LaZnRhGe<sub>2</sub>(100) surface (space group #119), 4.2 Å film | DFT-r2SCAN | surface energy: 1.21 J/m²
ZnAl (space group P4/mmm), (110) surface, 9.9 Å film | rev-vdW-DF2 (remark: doubtful: it includes the strain energy of another functional's geometry) | surface energy: 0.98 J/m²
Ni<sub>3</sub>Si<sub>4</sub>(010) surface (space group #12), 9.0 Å film | AM05 (remark: doubtful: it includes the strain energy of another functional's geometry) | surface energy: 2.04 J/m²
HfFeGe (space group I4/mmm), (100) surface, 7.5 Å film | DFT-PBEsol | surface energy: 2.35 J/m²
YSiO (space group R-3m), (11-20) surface, 7.5 Å film | rev-vdW-DF2 (remark: doubtful: it includes the strain energy of another functional's geometry) | surface energy: 1.50 J/m²
Cs<sub>2</sub>LiSb(010) surface (space group #63), 8.7 Å film | rev-vdW-DF2 (remark: doubtful: it includes the strain energy of another functional's geometry) | surface energy: 0.34 J/m²
TlPtAsO<sub>6</sub>(11-20) surface (space group #149), 7.6 Å film | DFT (LDA) (remark: doubtful: it includes the strain energy of another functional's geometry) | surface energy: 1.72 J/m²
YAuAgIn(110) surface (space group #216), 4.9 Å film | TM (remark: doubtful: it includes the strain energy of another functional's geometry) | surface energy: 1.29 J/m²
Tl2PtCl4Br2 (space group I4/mmm), (101) surface, 17.1 Å film | r2SCAN+SOC (remark: doubtful: it includes the strain energy of another functional's geometry) | surface energy: 0.08 J/m²
MnAuO<sub>3</sub>(100) surface (space group #11), 13.3 Å film | DFT-HSE06 (remark: not the ground state; doubtful: it includes the strain energy of another functional's geometry) | surface energy: 1.78 J/m²
MnFe<sub>3</sub>Co(110) surface (space group #44), 7.9 Å film | DFT-HSE06 (remark: doubtful: it includes the strain energy of another functional's geometry) | surface energy: 2.72 J/m²
CaYSeS (space group R3m), (11-20) surface, 9.9 Å film | DFT (LDA) (remark: doubtful: it includes the strain energy of another functional's geometry) | surface energy: 1.12 J/m²
BaZnAlSi<sub>2</sub>(100) surface (space group #119), 4.4 Å film | DFT (LDA) (remark: doubtful: it includes the strain energy of another functional's geometry) | surface energy: 0.92 J/m²
ZrCoC(10-10) surface (space group #189), 5.1 Å film | r2SCAN+SOC | surface energy: 2.44 J/m²
Hf<sub>2</sub>Si(100) surface (space group #140), 9.8 Å film | DFT-PBEsol | surface energy: 2.83 J/m²
Sc<sub>3</sub>Pd<sub>2</sub>Ni(10-10) surface (space group #164), 3.9 Å film | r2SCAN+rVV10 | surface energy: 1.67 J/m²
Cr<sub>2</sub>AlC(11-20) surface (space group #160), 4.2 Å film | DFT-PBEsol | surface energy: 2.93 J/m²
PdSeI<sub>2</sub>(100) surface (space group #2), 12.3 Å film | DFT-r2SCAN (remark: doubtful: it includes the strain energy of another functional's geometry) | surface energy: 0.34 J/m²
RbBrF<sub>2</sub>(11-20) surface (space group #166), 4.6 Å film | N12 (remark: doubtful: it includes the strain energy of another functional's geometry) | surface energy: 0.07 J/m²
Ba<sub>6</sub>PtAs<sub>2</sub>(010) surface (space group #12), 9.2 Å film | DFT-r2SCAN (remark: doubtful: it includes the strain energy of another functional's geometry) | surface energy: 0.48 J/m²
HfVAu<sub>4</sub>(110) surface (space group #123), 7.4 Å film | DFT-HSE06 (remark: doubtful: it includes the strain energy of another functional's geometry) | surface energy: 1.18 J/m²
PdPb2 (space group I4/mcm), (100) surface, 13.8 Å film | rev-vdW-DF2 (remark: doubtful: it includes the strain energy of another functional's geometry) | surface energy: 0.66 J/m²
Au<sub>5</sub>Ag<sub>2</sub>Cu(100) surface (space group #139), 6.0 Å film | PET-OMAD-S (machine-learned potential) | surface energy: 1.28 J/m²
V<sub>6</sub>Mo(100) surface (space group #12), 17.8 Å film | DFT (LDA) (remark: doubtful: it includes the strain energy of another functional's geometry) | surface energy: 3.17 J/m²